Calculated properties

* clean W(110) vs. amorphous SiO2 with 4.1 OH/nm², initial uptake of Hf(NO3)4 after the inhibitor acetic acid (100 Pa; a layer with a one-molecule gap in each cell wherever it stays), precursor partial pressure 10 Pa: transition-state theory on r2SCAN+rVV10 (no better than guessing on published processes) (remark: this method missed its lab check on sticking probabilities; first steps on ideal surfaces, not a film's selectivity; one patch of a glass that a learned potential made; the limits are for a further step that takes 1 s or no time; the slab has a lower form; this approach missed its lab check on selectivity; uptake on W(110) is rough) lower limit of log10 of the uptake rate on W(110) over that on SiO2 (150 °C) 0.0, upper limit of log10 of the uptake rate on W(110) over that on SiO2 (150 °C) 1.2